Computed values

DFT-r2SCAN predicts that the (110) surface plane of NdIrSi (neodymium iridium silicide) in P213 (top layer a half-occupied layer of Nd, then NdIrSi) has a work function φ of 2.68 eV.

r²SCAN with HSE06 band edges gives Sr vacancy in brownmillerite Sr2In2O5 in Ima2 (remark: further charges may be stable) an emission bandwidth at 300 K for electron capture by a center of charge -1 of 0.55 eV.

DFT-r2SCAN gives a neutral Pd-site vacancy (V_{Pd}) in NdPdSb (neodymium palladium antimonide) in P63/mmc (Pd-rich) (remark: Another defect let the crystal relax to a form that is 7 meV per atom lower, so the crystal may be unstable, though in a metal so small a gain may come from the sampling of k-points) a defect formation enthalpy ΔHf of 0.98 eV.

r²SCAN+rVV10 gives Ag2HgGeTe2Se2 (110) in C2 (top layer a half-occupied layer of Hg, then Se and, on the other side, top layer a half-occupied layer of Hg, then Te) a mean surface excess energy per unit area of 0.37 J/m^2 and an azimuthally averaged mean surface stress (tensile > 0) of 0.0 N/m.

DFT-r2SCAN gives B2 HoAu (100) (top layer a half-occupied layer of Au, then Ho) a tensile surface stress τ averaged over in-plane directions of 0.4 N/m.

r²SCAN+rVV10 with HSE06 band edges predicts that C at the Sb position (C_{Sb}) in SrZn2Sb2 (strontium zinc antimonide) in P-3m1 (in the growth regime where the defect forms most readily) has an E_form (EF at midgap) of 2.84 eV.

DFT-r2SCAN predicts that electron self-trapping in monoclinic Ba2TiO4 has an energy gain upon self-trapping of 0.67 eV, a level position below the CBM of 2.01 eV, a lattice deformation energy of 1.34 eV and a migration barrier of 0.44 eV.

DFT-r2SCAN gives a random alloy of Ti0.75Hf0.25P2 in Pnma a mixing energy of 16.8 meV/atom, a symmetric Margules parameter W of 0.268 eV per shared site, a calculated density of 5.33 g/cc and a relative volume deviation from Vegard's law of 0.4 %.